At the DFT-r2SCAN level, a Ga atom (bonded to 4 O at 1.83 to 1.97 Å) in InGaZnO4 (amorphous, low density, 4.75 g/cm³) (melt-quench model no. 8, without defects) (remark: such values missed their lab check; a learned potential made the glass) shows a ⁷¹Ga quadrupolar coupling constant C_Q of 21.7 MHz and a quadrupole asymmetry parameter η of 0.76. According to HSE06 on r²SCAN geometries, a Ga atom (bonded to 5 O; 2.85 Å from the defect) at interstitial H (charge +1; as a hydroxyl; nearest metals Ga at 2.2 Å, Ga at 2.3 Å, Ga at 2.6 Å, Ga at 2.9 Å and Ga at 2.9 Å) in amorphous form of Ga2O3 (remark: such values missed their lab check; a learned potential made the glass; includes a lasting rearrangement of the glass) has a ⁷¹Ga quadrupolar coupling constant C_Q of -7.2 MHz.